First-principles data

## reaction Rh(hfac)(CO)2* → Rh(CO)2* + hfac* on Rh(111) precovered with 2.5 I per nm², 1.57 nm² cell, hfac: hexafluoroacetylacetonate
optB88-vdW//rev-vdW-DF2 results
remark: this method puts whole depositions too far uphill; a ligand is bound by another atom than usual
reaction energy with each species adsorbed separately: 0.04 eV

## dissociation of adsorbed HCl into Cl* and H* on Ir(111) at a Cl precoverage of 7.8 nm⁻², supercell area of 1.03 nm²
rev-vdW-DF2 results
remark: not checked against measurements; the search may have missed a lower arrangement of the layer
reaction energy with each species adsorbed separately: 0.00 eV

## the reaction CpH* → (Cp)* + H* on Al/Ru-terminated RuAl(110)
r²SCAN+rVV10//rev-vdW-DF2 results
remark: not checked against measurements; the slab's lower magnetic state isn't used
reaction energy with each species adsorbed separately: -0.55 eV

## low-quartz SiO2 (0001) surface covered with geminal silanols at 9.7 OH groups per nm², etch step (*O)2SiF2 + HCl(g) + NH3(g) → (*O)SiClF2 + *OH + NH3(g) (HCl breaking the Si-O back bond, with NH3 as the proton's relay), cell area 1.44 nm²
r²SCAN+rVV10 results
remark: not checked against measurements
ΔE (separated reactants → separated products): 0.58 eV
overall reaction energy at the best site identified (reactants and products both separated): 0.14 eV
reaction energy from separated reactants to adsorbed products: -0.05 eV

## the reaction Cu(cyclo[CCH2CH2CHCHCH2CH2CH])(hfac)* → Cu(hfac)* + cyclo[CCH2CH2CHCHCH2CH2CH]* on Al/Cu-terminated θ-CuAl2(101), hfac: hexafluoroacetylacetonate
r²SCAN+rVV10//rev-vdW-DF2 results
remark: this method puts whole depositions too far uphill
reaction energy with each species adsorbed separately: -0.73 eV